DFT results

When Ag₂Cu₇(100) [C2/m, #12] (5.2 Å thick film) is calculated with DFT-PBEsol, the surface formation energy is 1.52 J/m^2. When BaPt₂AsSb(010) [P2₁/m, #11] (6.9 Å thick film) is calculated with DFT-PBEsol (remark: doubtful: the cell's symmetry or starting geometry may have kept it from a lower structure), the surface formation energy is 0.84 J/m^2. We ran PET-OMat-S (machine-learned potential) on In₄GaAs₂Sb₃(100) [Imm2, #44] (4.4 Å thick film) and found that its surface formation energy is 0.32 J/m^2. When TaNb₂Mo₃(101) [P4/mmm, #123] (9.1 Å thick film) is calculated with SevenNet-0 (machine-learned potential), the surface formation energy is 2.90 J/m^2. We ran vdW-DF2 on Mg₄La₂PtAg(110) [Amm2, #38] (3.9 Å thick film) (remark: doubtful: it includes the strain energy of another functional's geometry) and found that its surface formation energy is 0.81 J/m^2. When the (110) surface of BaCaAu2 [Fm-3m] (8.0 Å film) is calculated with DFT (LDA), the surface formation energy is 0.80 J/m^2. We ran DFT-r2SCAN on Ag₈In(100) [I4/mmm, #139] (13.0 Å thick film) and found that its surface formation energy is 1.01 J/m^2. We ran DFT-r2SCAN on La₅NS₄(110) [I4/mmm, #139] (8.6 Å thick film) and found that its surface formation energy is 0.53 J/m^2. We ran SevenNet-0 (machine-learned potential) on ScNi₂Sb(110) [Fm3̄m, #225] (4.4 Å thick film) and found that its surface formation energy is 0.67 J/m^2. We ran DFT-r2SCAN on Rb₂TiCl₄Br₂(100) [I4/mmm, #139] (3.6 Å thick film) and found that its surface formation energy is 0.13 J/m^2. We ran DFT-HSE06 on the (11-20) surface of La2ZnPtO6 [R-3] (5.7 Å film) and found that its surface formation energy is 1.22 J/m^2. When InBSb₂(112̄0) [P3m1, #156] (4.0 Å thick film) is calculated with DFT-r2SCAN, the surface formation energy is 0.20 J/m^2. When Cs₂Hg₃Ge₂S₈(001) [P1̄, #2] (8.5 Å thick film) is calculated with r²SCAN+SOC (remark: doubtful: it includes the strain energy of another functional's geometry), the surface formation energy is 0.31 J/m^2. When the (001) surface of Ni4Al [Imma] (11.9 Å film) is calculated with PET-OMat-S (machine-learned potential), the surface formation energy is 2.10 J/m^2. When Pt₂B(010) [Fddd, #70] (8.6 Å thick film) is calculated with PET-MAD-S 1.6 (machine-learned potential), the surface formation energy is 1.61 J/m^2. When LaSc₅Zn₄(110) [P4/mmm, #123] (4.7 Å thick film) is calculated with DFT-HSE06 (remark: doubtful: it includes the strain energy of another functional's geometry), the surface formation energy is 1.24 J/m^2.